Calculated properties

Task: estimate the HSE06 hybrid DFT result for Hf on In's site next to Zn on In's site in bixbyite In2O3 (Ia-3) (charge +1, spin 1/2, on the In site with 6 O at a mean 2.19 Å and the In site with 6 O at a mean 2.19 Å, about C1 symmetry, nucleus: In with 6 O at 2.12 to 2.26 Å, 2.26 Å from the atom with the most spin) (remark: a lower, rearranged state exists; the isotropic part lacks core polarization).
Answer: ¹¹⁵In hyperfine A-tensor eigenvalue with the smallest absolute value -71.1 MHz, A(¹¹⁵In) principal value (second largest in magnitude) -72.3 MHz and ¹¹⁵In hyperfine A-tensor eigenvalue with the largest absolute value -74.8 MHz